Simulation summary

- rutile SnO2 in P42/mnm, point defect In_Sn, charge 0, spin 1/2, about Cs symmetry, nucleus: Sn with 6 O at 2.06 to 2.08 Å, 4.78 Å from the atom with the most spin, mean of 2 alike: r²SCAN on HSE06 geometries (remark: the isotropic part lacks core polarization) isotropic ¹¹⁹Sn hyperfine coupling constant A_iso 28.3 MHz, anisotropic ¹¹⁹Sn hyperfine coupling constant b (A∥ = a + 2b) -0.37 MHz